Computed values

intermetallic La3RuIn, (10-10) surface slab, ~13 Å thick, indexed on the ordered crystal's axes, outermost La replaced by Y by PBEsol => electronic DOS in a window of about ±0.2 eV centered on the Fermi energy 0.867 states/eV per atom
yttrium gold oxide Y7AuO12 (space group P1), dopant pair: middle by r2SCAN => computed largest E_g near the Fermi energy 2.051 eV, computed HOMO-LUMO gap 2.051 eV
intermetallic CaRuSn (space group P4/nmm) by PET-OMAD-S (machine-learned potential) => cell volume per atom 23.0 A^3/atom
strontium magnesium diphosphate (space group C2) by HSE06+BSE => ground-state direct-exciton binding energy 0.924 eV, E_X (lowest bright state) 6.186 eV, real part of the complex refractive index at 589 nm with excitonic effects 1.739
barium palladium arsenide BaPdAs, (11-20) surface slab, around 9 angstroms thick, outermost palladium swapped out for cobalt by HSE06 => electronic DOS in a window of about ±0.2 eV centered on the Fermi energy 0.319 states/eV per atom, spin polarization near E_F -34.16 %, maximum spin magnetic moment on a single atom 2.014 Bohr magnetons
Y4SnC2Bi (space group P-6m2) by PBEsol => ΔE_f -0.64 eV per atom
palladium copper arsenide Pd5CuAs (space group P4/mmm), Si(As), 1 in every 4 substituted by PBEsol+DMFT => largest long-lived d-shell local moment in the paramagnetic state 0.014 Bohr magnetons, max. instantaneous d moment 0.693 Bohr magnetons
intermetallic SrCa2Au3 (space group P4/mmm), (110) surface plane, thickness t = 7.7 Å by PET-MAD-S 1.6 (machine-learned potential) => E_surf 0.68 J/m²
In3AlAsSb3 (space group P3m1), Si(As), 1 in every 4 substituted by HSE06 => ΔE_sub 1.59 eV
titanium indium antimonide Ti5In2Sb (space group I4/mmm), (100) surface plane, thickness t = 6.2 Å by HSE06 => workfunction 4.19 eV
PtSSe (space group Pm) by r2SCAN+SOC => computed energy band gap 0.43 eV
intermetallic NbNi14Zn (space group P4/mmm), Ru(Ni) (site 4 of 5), 1 in every 28 substituted by PBEsol => ΔE_sub 0.72 eV
intermetallic Sr4Ca4Mg3Ag (space group P1) by PBEsol => electronic DOS in a window of about ±0.4 eV centered on the Fermi energy 1.077 states/eV per atom
ordered SnS0.25Se1.75 (space group Cm) by PET-OMat-S+D3(BJ) (machine-learned potential) (remark: without LO-TO splitting) => highest Γ-point phonon frequency 277 cm^-1
potassium magnesium tin telluride K2MgSnTe4 (space group I-42m) by LDA => ΔE_f -0.75 eV per atom
intermetallic LaHf2Ir2 (space group I4/mmm), (100) surface plane, thickness t = 8.9 Å by vdW-DF => electronic DOS in a window of about ±0.2 eV centered on the Fermi energy 1.201 states/eV per atom
intermetallic Sc4Rh2CoPd (space group R-3m), (10-10) surface plane, thickness t = 6.5 Å by HISS => computed energy band gap 0.00 eV
intermetallic VPd3 (space group Pm-3m), Cd(V), 1 in every 8 substituted by r2SCAN+D3(BJ)-ATM (remark: doubtful) => net spin magnetisation per cell 9.425 Bohr magnetons
famatinite Cu3SbS4, Mn(Sb), 1 in every 4 substituted by HISS => net spin magnetisation per cell 2.032 Bohr magnetons, maximum spin magnetic moment on a single atom 4.048 Bohr magnetons
ZrSn4S2Se8 (space group P3m1), P(Se) (site 5 of 8), 1 in every 24 substituted by r2SCAN+D3(BJ) => ΔE_sub 2.08 eV
gadolinium orthovanadate, (100) surface slab, around 7 angstroms thick, outermost oxygen swapped out for selenium by r2SCAN => total magnetic moment per atom 1.17 μ_B/atom
Sn2Ge2SSe7 (space group Pm), B(Ge) (next to 2 S and 4 Se), 1 in every 4 substituted by vdW-DF2 => ΔE_sub -0.69 eV
nickel niobium germanide NiNbGe2 (space group P4/nmm), (100) surface plane, thickness t = 11.0 Å by HSE06 => total magnetic moment per atom 0.24 μ_B/atom
hafnium germanide Hf2Ge (space group P-62m), Zr(Hf) (11-fold site), 1 in every 18 substituted by PET-MAD-S 1.6 (machine-learned potential) => ΔE_sub -0.32 eV